{"compound": "Rb2ZrH6", "space_group": "Ama2", "method": "r²SCAN", "hole effective mass along the a axis [m_0]": 1.1, "hole eff. mass (b direction) [m_0]": 1.5, "c-axis hole mass m_h,c [m_0]": 4.7}